First-principles data

At the r2SCAN level, InKO2 (space group #227) shows a ρ of 5.43 g/cc, a formation energy with respect to competing phases of 72 meV/atom and an E_coh per atom of 3.98 eV per atom.
According to r²SCAN+rVV10, Ra2Mo3As3 (space group P-6m2) has a ρ of 7.99 g/cc, an E_coh per atom of 4.53 eV per atom and a density of states at the Fermi level of 0.122 per eV per atom.
According to r2SCAN, TiTa2B4 (space group Immm) has a ρ of 10.65 g/cc, a formation energy with respect to competing phases of 15 meV/atom, an E_coh per atom of 7.45 eV per atom and a density of states at the Fermi level of 0.18 per eV per atom.
At the r²SCAN+rVV10 level, Pb3La4 (space group #220) shows a ρ of 8.14 g/cc, a formation energy with respect to competing phases of -31 meV/atom, an E_coh per atom of 4.59 eV per atom and a density of states at the Fermi level of 0.05 per eV per atom.
According to r2SCAN, ThSeS (space group P21/m) has a ρ of 5.65 g/cc, a formation energy with respect to competing phases of 177 meV/atom and an E_coh per atom of 5.86 eV per atom.
According to r2SCAN, Ga2InSe3 (space group #8) has a ρ of 4.96 g/cc, a formation energy with respect to competing phases of 13 meV/atom and an E_coh per atom of 3.29 eV per atom.
According to r²SCAN+rVV10, chalcopyrite In0.5Al0.5As has a ρ of 4.81 g/cc, a formation energy with respect to competing phases of 0 meV/atom and an E_coh per atom of 3.61 eV per atom.
According to r²SCAN+rVV10, Ba3Cu2Si4 (space group P-62m) has a ρ of 4.83 g/cc, a formation energy with respect to competing phases of 25 meV/atom, an E_coh per atom of 4.25 eV per atom and a density of states at the Fermi level of 0.59 per eV per atom.
At the r2SCAN level, ordered TlSbTe0.5Se1.5 (space group #160) shows a ρ of 6.88 g/cc, a formation energy with respect to competing phases of 16 meV/atom and an E_coh per atom of 2.73 eV per atom.
According to r2SCAN, BiPdAc (space group #186) has a ρ of 10.43 g/cc, an E_coh per atom of 4.33 eV per atom and a density of states at the Fermi level of 0.077 per eV per atom.
At the r2SCAN level, CuZrGe2 (space group #129) shows a ρ of 7.55 g/cc, a formation energy with respect to competing phases of -15 meV/atom, an E_coh per atom of 4.84 eV per atom and a density of states at the Fermi level of 0.40 per eV per atom.
At the r2SCAN level, La2C2Cl (space group C2/c) shows a ρ of 5.31 g/cc, a formation energy with respect to competing phases of -50 meV/atom, an E_coh per atom of 6.03 eV per atom and a density of states at the Fermi level of 0.24 per eV per atom.